crystal & symmetry & system & functional & remark & result \\
\hline
TiSSe & P6$_3$mc, hexagonal & sheet, 3 layers & PBE+D3(BJ) & - & computed band gap 0.19 eV \\
HfTiS4 & Cmmm & V substituting for Hf, 1 in 4 & DFT-r2SCAN & - & computed gap between filled and empty levels 0.000 eV \\
rock-salt ScN(001) & Fm$\bar{3}$m, cubic & 4.5 Å film & DFT-PBE & - & ionization potential 3.02 eV \\
NaLuO$_2$ & I4$_1$/amd, tetragonal & - & HSE06@PBE & - & computed smallest direct gap 5.989 eV \\
BiSbTe$_3$ & Cm, monoclinic & sheet, 2 layers & DFT (LDA) & doubtful & ionization potential 4.39 eV \\
InAl$_2$P$_3$(100) & Cmc2$_1$, orthorhombic & 12.0 Å film & rev-vdW-DF2 & - & ionization potential 5.82 eV \\
SnSeS & - & (110) film, about 8 Å thick ({100} on the underlying cubic axes), with Te for the outermost S & DFT-PBEsol & - & computed band gap 0.39 eV \\
ZrVC$_2$ & P4/mmm, tetragonal & point defect $\mathrm{B_{C}}$ (next to 4 V and 2 Zr), 1 in 16 & PET-OMAD-S (machine-learned potential) & - & substitution energy 0.15 eV \\
Mg$_3$ScAg$_4$ & Im$\bar{3}$m, cubic & - & DFT-PBE & - & bulk modulus 66 GPa \\
H$_2$CdGeO$_4$ & Pm, monoclinic & point defect $\mathrm{Va_{Cd}}^{0}$, 32-atom cell, from the pure elements & DFT-r2SCAN & doubtful: it includes the strain energy of another functional's geometry & formation energy 5.13 eV \\
ScInN$_2$(110) & P4/mmm, tetragonal & 6.8 Å film & r²SCAN+rVV10 & - & electron affinity 3.73 eV \\
BiSbSeTe$_2$ & R3m, rhombohedral & sheet, 2 layers & HSE06@PBE & doubtful & electron affinity 4.42 eV \\
WTi$_3$O$_8$ & C222, orthorhombic & - & DFT-PBEsol & - & formation energy -2.81 eV/atom \\
wurtzite MgTe(11$\bar{2}$0) & P6$_3$mc, hexagonal & 6.9 Å film & DFT (LDA) & - & ionization potential 6.01 eV \\
Hf$_3$S$_5$Se & R3, rhombohedral & sheet, 2 layers & DFT-PBEsol & - & ionization potential 6.19 eV \\
CuAu-type NiPt & - & - & DFT-PBEsol & - & lattice constant a 2.682 Å; lattice constant c 3.573 Å; density 16.40 g/cm³; mean distance to the nearest neighbour 2.605 Å; mean distance from Pt to its 12 nearest neighbours 2.631 Å \\